Computed values

When Fe2Ga3 in P4/m is calculated with DFT (r2SCAN), the shear elastic modulus is 53 GPa and the elastic modulus (E) is 140 GPa. We ran DFT (r2SCAN) on ZrCuB in No. 47 and found that its shear elastic modulus is 97 GPa and its elastic modulus (E) is 246 GPa. We ran DFT (PBE) on Co3Si in No. 194 and found that its shear elastic modulus is 102 GPa and its elastic modulus (E) is 270 GPa. When TlNi2SbTe2 in No. 194 is calculated with DFT (r2SCAN), the shear elastic modulus is 28 GPa and the elastic modulus (E) is 72 GPa. We ran DFT (r2SCAN) on EuIr2P in R-3m and found that its shear elastic modulus is 77 GPa and its elastic modulus (E) is 200 GPa. When V3Fe3BeB2 in No. 189 is calculated with DFT (PBE), the shear elastic modulus is 159 GPa and the elastic modulus (E) is 393 GPa. When Ni3Zn2Al in No. 123 is calculated with DFT (PBE), the shear elastic modulus is 54 GPa and the elastic modulus (E) is 145 GPa. We ran r2SCAN+rVV10 on Cd3Si13P12Cl10 in No. 147 and found that its shear elastic modulus is 19 GPa and its elastic modulus (E) is 48 GPa.